First-principles data

crystal & symmetry & system & method & remark & result \\
\hline
Sr2FeMoO6 & I4/m & Nb substituting for Mo, 1 in 4 & HSE06 & - & DOS within ~0.4 eV of EF 0.113 states/eV per atom; spin polarization near the Fermi level -99.96 %; M_tot per cell 17 μB; largest local magnetic moment (spin contribution) 4.063 μB \\
Sc-Zr-Zn compound ScZr₃Zn₈ & P3m1 & - & LDA & - & DOS within ~0.4 eV of EF 0.955 states/eV per atom \\
barium cerium nitride BaCeN₂ & P6₃/mmc & (11-20) face, 9.1 Å film & HSE06 & - & γ_surf 0.78 J/m2 \\
Pd-Au compound Pd₅Au₇ & - & (100) surface slab, about 13 Å thick ({10-12} on the underlying hexagonal axes), with Cd for the outermost Au & r2SCAN & - & work function 4.79 eV \\
ordered Mg₀.₅Zn₀.₅Zr₂(110) surface & P4/mmm & 8.9 Å film & LDA & - & work function 3.28 eV \\
InAlS2 & C2/m & (110) surface, 10.1 Å film & HSE06 & doubtful: it includes the strain energy of another functional's geometry & γ_surf 0.59 J/m2 \\
Ga₈N₇P & Cm & neutral vacancy on the N sublattice (V_N) (site 1 of 5), 32-atom cell, from the pure elements & r2SCAN & - & E_form 3.10 eV \\
ordered InP₀.₄As₀.₆ & F222 & S substituting for As (S_As) (site 2 of 2), 1 in 9 & vdW-DF2 & - & energy of substitution -0.51 eV \\
Pt₂GeSi₂ & P-1 & neutral vacancy on the Si sublattice (V_Si) (5-fold site), 30-atom cell & r2SCAN & - & average outward relaxation of the first-neighbor shell around the defect -0.125 Å; largest displacement of a host atom 1.242 Å \\
ZrVGe & I4/mmm & Hf substituting for V, 1 in 10 & r2SCAN & - & energy of substitution 0.11 eV \\
tetragonal silver indium selenide(110) surface & - & 10.7 Å film & r2SCAN & - & mean nearest-neighbour (NN) spacing 2.576 Å; slab thickness between the outermost nuclei 9.740 Å; shortest interatomic distance d_min 2.495 Å \\
Mg-Hf-Zr-Ag compound MgHfZrAg & P4mm & - & PBEsol & - & V/N 20.4 Å3/atom \\
ordered Cs₀.₅K₀.₅CaBi & P4mm & - & PBEsol & - & bulk modulus B 17 GPa \\
Ca-Cu-Al compound CaCu₄Al₈ & C2/m & Pb substituting for Al (Pb_Al) (14-fold site), 1 in 16 & OFR2 & - & DOS within ~0.4 eV of EF 0.254 states/eV per atom \\
Mn-Ir-Pt compound MnIrPt₂ & P4/mmm & Ag substituting for Ir (Ag_Ir), 1 in 8 & mBEEF & - & DOS within ~0.4 eV of EF 0.739 states/eV per atom; spin polarization near the Fermi level 1.50 %; M_tot per cell 0.702 μB; largest local magnetic moment (spin contribution) 3.964 μB \\
CoC₄N₂H₄Cl₂ & - & neutral C-on-Cl antisite defect (C_Cl) in a sheet, 26-atom cell & r2SCAN+rVV10 & - & M_tot per cell 3 μB; largest local magnetic moment (spin contribution) 1.448 μB \\